| compound | system | theory | remark | adhesion energy between the two layers [J/m^2] |
|---|---|---|---|---|
| CdF2 | two-dimensional structure, 180°-twisted bilayer, F-on-F stacking | DFT-LDA | - | 0.083 |
| Bi2Se2Te | two-dimensional structure, 180°-twisted bilayer, Se-on-Se stacking | SevenNet-l3i5+D3(BJ) (machine-learned potential) | - | 0.214 |
| GaInTe2 | two-dimensional structure, 2L, parallel orientation, Te eclipsing Te | PBEsol+D4 | - | 0.209 |
| BiSbSe3 | sheet, two layers, turned 180°, Se over a deeper Se | vdW-DF-C09 | - | 0.402 |
| ZrS2 | two-dimensional structure, bilayer, parallel stacking, S over Zr | PBE+D3(BJ) | - | 0.342 |
| BeSiCS | two-dimensional structure, 2L, parallel orientation, S eclipsing S | PBE+D3 | - | 0.375 |
| InTe | two-dimensional structure, bilayer, parallel stacking, Te over In | PBE+D3(BJ) | - | 0.305 |
| MoS2 | two-dimensional structure, 180°-twisted bilayer, S-on-S stacking | PET-OMat-S+D3(BJ) (machine-learned potential) | - | 0.343 |
| SnSe2 | sheet, two layers, parallel, Se over Sn | PET-MAD-S 1.6+D3(BJ) (machine-learned potential) | - | 0.293 |
| MoTe2 | two-dimensional structure, bilayer, parallel stacking, Te above a hollow site | DFT-LDA | - | 0.226 |
| Bi2SeTe2 | sheet, two layers, parallel, Te over Te | r²SCAN+D3(BJ) | - | 0.316 |
| BiScSe2Te | two-dimensional structure, bilayer, parallel stacking, Te above subsurface Se | DFT-LDA | - | 0.308 |
| SnZnTe2 | sheet, two layers, turned 180°, Te over a hollow | r²SCAN+D3(BJ) | - | 0.268 |
| SnSiCS | two-dimensional structure, 2L, parallel orientation, Sn eclipsing Sn | PBE+D3(BJ) | - | 0.319 |
| WSSe | two-dimensional structure, bilayer, parallel stacking, S over W | SevenNet-0+D3(BJ) (machine-learned potential) | - | 0.552 |
| GeBi2SeTe3 | sheet, two layers, parallel, Se over Bi | DFT-LDA | doubtful: it includes the strain energy of another functional's geometry | 0.194 |
| In2TeSe | two-dimensional structure, two monolayers stacked with a 180° twist, selenium above tellurium | PBE+D3(BJ) | - | 0.185 |
| InBiSeTe2 | two-dimensional structure, bilayer, parallel stacking, Te over Se | PET-OMAD-S+D3(BJ) (machine-learned potential) | - | 0.710 |
| MoSe2 | two-dimensional structure, 180°-twisted bilayer, Se-on-Se stacking | DFT-LDA | - | 0.091 |
| InS | two-dimensional structure, 2L, parallel orientation, S eclipsing S | optB88-vdW | - | 0.211 |
| GaSe | two-dimensional structure, two monolayers stacked with a 180° twist, selenium over hollow sites | vdW-DF-cx | - | 0.281 |
| BP | sheet, two layers, parallel, B over a hollow | DFT-LDA | - | 0.238 |
| NiBr2 | two-dimensional structure, 180°-twisted bilayer, Br-on-Br stacking | SevenNet-l3i5+D3(BJ) (machine-learned potential) | - | 0.178 |
| GaS | two-dimensional structure, two monolayers stacked with a 180° twist, sulfur above gallium | PET-MAD-S 1.6+D3(BJ) (machine-learned potential) | - | 0.307 |
| PtSe2 | two-dimensional structure, 180°-twisted bilayer, Se-on-Se stacking | DFT-LDA | - | 0.086 |
| ScSbSeTe2 | sheet, two layers, parallel, Te over Se | PBE+D3(BJ) | - | 0.447 |
| GaInSeTe | two-dimensional structure, bilayer, parallel stacking, Te over In | r²SCAN+D3(BJ) | - | 0.244 |
| HfSe2 | two-dimensional structure, bilayer, parallel stacking, Se over Hf | PBE+D3(BJ) | - | 0.361 |
| WTe2 | sheet, two layers, turned 180°, Te over W | rev-vdW-DF2 | - | 0.362 |
| WS2 | two-dimensional structure, bilayer, parallel stacking, S over W | PBE+D3(BJ) | - | 0.527 |
| BN | two-dimensional structure, two monolayers stacked with a 180° twist, nitrogen over hollow sites | rev-vdW-DF2 | - | 0.310 |
| BiSbTe3 | two-dimensional structure, 2L, parallel orientation, Te eclipsing Te | PET-OMAD-S+D3(BJ) (machine-learned potential) | - | 0.387 |